DFT results

At the r²SCAN+U+rVV10 level, Cs2TlTiBr6 in P-1 shows a nearest neighbours (Ti–Br) of 2.59 Å, a nearest neighbours (Tl–Br) of 3.14 Å and a nearest neighbours (Cs–Br) of 3.66 Å.

According to r2SCAN, Ba2SrUO6 in Fm-3m has a nearest neighbours (U–O) of 2.07 Å, a nearest neighbours (Sr–O) of 2.38 Å and a nearest neighbours (Ba–O) of 3.16 Å.